Computed values

amorphous HfO2 with 6.7 OH per 100 Å² of surface, reaction O-[C2H6ClSi]* + Hf(NMe2)4 → O-Hf(NMe2)3* + [C2H6ClSi]NMe2 (Hf(NMe2)4 = tetrakis(dimethylamido)hafnium) at a full inhibitor layer of dichlorodimethylsilane (bound by SiMe2Cl2 + H* → SiC2H6Cl* + HCl; 3.3 per nm²), surface cell area 1.19 nm², p = 10 Pa; transition-state theory on rev-vdW-DF2//r2SCAN+rVV10 (remark: not checked against measurements; a higher saddle may lie on the way; an unconfirmed saddle; one patch of a glass that a learned potential made; with estimated vibrations); Arrhenius parameter Ea for the rate constant from the adsorbed state at 250 °C: 1.51 eV; log10[k(250 °C)/s⁻¹] for the adsorbed precursor state reacting: -3.9; log10 of the fraction of impinging molecules that react at 250 °C: -19.9
bare W(110), reaction HfCp(NMe2)3 → C11H22HfN3* + H* (by C-H scission; HfCp(NMe2)3 = (cyclopentadienyl)tris(dimethylamido)hafnium) at a full inhibitor layer of butanethiol (bound by BuSH → C4H9S* + ½ H2; 6.1 per nm²), 1.48 nm² cell, gas at 10 Pa; transition-state theory on r2SCAN+rVV10 (remark: not checked against measurements; from a constrained structure, not a true saddle; with estimated vibrations); Arrhenius parameter Ea for the rate constant from the adsorbed state at 250 °C: 8.58 eV; base-10 logarithm of the Arrhenius A factor for reaction from the adsorbed precursor state in s⁻¹ at 250 °C: 8.2; log10[k(250 °C)/s⁻¹] for the adsorbed precursor state reacting: -74.4; log10 of the fraction of impinging molecules that react at 250 °C: -89.5
amorphous SiO2 with 4.1 OH per 100 Å² of surface, reaction [C8H17O3P]H* + Ru(EtCp)2 → [C8H17O3P]Ru(EtCp)* + EtCpH (Ru(EtCp)2 = bis(ethylcyclopentadienyl)ruthenium) at a full inhibitor layer of octylphosphonic acid (bound by OctPO3H2 + OH* → PC8H18O3* + H2O; 4.1 per nm²), less one molecule per cell,, surface cell area 1.45 nm², p = 10 Pa; transition-state theory on HSE06-D3(BJ)//r2SCAN+rVV10 (remark: not checked against measurements; a higher saddle may lie on the way; from a constrained structure, not a true saddle; one patch of a glass that a learned potential made; the reference layer relaxed to a lower form; the slab has a lower form; with estimated vibrations); Arrhenius parameter Ea for the rate constant from the adsorbed state at 250 °C: 3.25 eV; log10[k(250 °C)/s⁻¹] for the adsorbed precursor state reacting: -20.2; log10 of the reverse rate constant in s⁻¹ at 250 °C: 8.2
bare Ru(0001), reaction Co(CO)3(NO) → Co(CO)2(NO)* + CO*, 1.01 nm² cell, gas at 10 Pa; transition-state theory on optB88-vdW//r2SCAN+rVV10 (remark: r2SCAN+rVV10 missed its lab check on sticking probabilities; the saddle may be that of another motion); Arrhenius parameter Ea for the rate constant from the adsorbed state at 250 °C: 0.09 eV; log10[k(250 °C)/s⁻¹] for the adsorbed precursor state reacting: 12.6; log10 of the reverse rate constant in s⁻¹ at 250 °C: 9.6; log10 of the site-normalized forward reaction rate in s⁻¹ at 250 °C, treating the reaction as irreversible: 4.2
Cu(100) (clean surface), reaction Ru(EtCp)2 → C14H17Ru* + H* (by C-H scission; Ru(EtCp)2 = bis(ethylcyclopentadienyl)ruthenium) at a full inhibitor layer of butanethiol (bound by BuSH → C4H9S* + ½ H2; 5.9 per nm²), surface cell area 1.01 nm², p = 10 Pa; transition-state theory on r2SCAN+rVV10 (remark: not checked against measurements; a surface atom is drawn up, over an unknown barrier; crowded by its periodic images; from a constrained structure, not a true saddle; its electronic state is in doubt; with estimated vibrations); Arrhenius parameter Ea for the rate constant from the adsorbed state at 250 °C: 4.57 eV; base-10 logarithm of the Arrhenius A factor for reaction from the adsorbed precursor state in s⁻¹ at 250 °C: 13.7; log10[k(250 °C)/s⁻¹] for the adsorbed precursor state reacting: -30.4
amorphous MoO3 with 4.1 × 10¹⁴ OH/cm² (model of Mo native oxide), reaction Ru(EtCp)2 → C14H17Ru* + H* (by C-H scission; Ru(EtCp)2 = bis(ethylcyclopentadienyl)ruthenium) at a full inhibitor layer of butanethiol (bound by BuSH + OH* → C4H9S* + H2O; 4.1 per nm²), surface cell area 1.46 nm², p = 10 Pa; transition-state theory on HSE06-D3(BJ)//r2SCAN+rVV10 (remark: not checked against measurements; a higher saddle may lie on the way; a surface atom is drawn up, over an unknown barrier; from a constrained structure, not a true saddle; its electronic state is in doubt; one patch of a glass that a learned potential made; with estimated vibrations); Arrhenius parameter Ea for the rate constant from the adsorbed state at 250 °C: 2.20 eV; log10[k(250 °C)/s⁻¹] for the adsorbed precursor state reacting: -7.6; log10 of the reverse rate constant in s⁻¹ at 250 °C: 4.6; log10 of the site-normalized forward reaction rate in s⁻¹ at 250 °C, treating the reaction as irreversible: -13.7
amorphous Si3N4 with 4.3 NH2 and 4.3 NH per 100 Å² of surface, reaction [C8H18O3P]* + Mo(CO)6 → [C8H18O3P]Mo(CO)5* + CO at a full inhibitor layer of octylphosphonic acid (bound by OctPO3H2 + NH2* → PC8H18O3* + NH3; 4.3 per nm²), less one molecule per cell,, surface cell area 1.16 nm², p = 10 Pa; transition-state theory on rev-vdW-DF2//r2SCAN+rVV10 (remark: not checked against measurements; its edge-sharing tetrahedra may be unusually reactive; one patch of a glass that a learned potential made; the reference layer relaxed to a lower form; the slab has a lower form; with estimated vibrations); Arrhenius parameter Ea for the rate constant from the adsorbed state at 250 °C: 2.07 eV; log10[k(250 °C)/s⁻¹] for the adsorbed precursor state reacting: -7.7; log10 of the reverse rate constant in s⁻¹ at 250 °C: 4.9; log10 of the fraction of impinging molecules that react at 250 °C: -21.1
TiN(100) (clean surface), reaction [C6H6N]* + WCl5 → Cl* + [C6H6N]WCl4 at a full inhibitor layer of aniline (bound by aniline → C6H6N* + ½ H2; 4.5 per nm²), surface cell area 1.78 nm², p = 10 Pa; transition-state theory on rev-vdW-DF2//r2SCAN+rVV10 (remark: not checked against measurements; from a constrained structure, not a true saddle; its electronic state is in doubt; the adsorbed precursor is ionized, so this holds only at about one per cell; the top may be a constrained point on the way into the layer; with estimated vibrations); Arrhenius parameter Ea for the rate constant from the adsorbed state at 400 °C: 2.02 eV; log10[k(400 °C)/s⁻¹] for the adsorbed precursor state reacting: -4.1
amorphous Al2O3 with 7.2 OH per 100 Å² of surface, reaction O-H* + RuO4 → O-RuO3(OH)*, surface cell area 1.11 nm², p = 10 Pa; transition-state theory on r2SCAN+rVV10 (remark: this method missed its lab check on sticking probabilities; includes a surface proton's move; one patch of a glass that a learned potential made; the slab has a lower form); Arrhenius parameter Ea for the rate constant from the adsorbed state at 250 °C: 1.55 eV; log10[k(250 °C)/s⁻¹] for the adsorbed precursor state reacting: -3.1; log10 of the site-normalized forward reaction rate in s⁻¹ at 250 °C, treating the reaction as irreversible: -6.8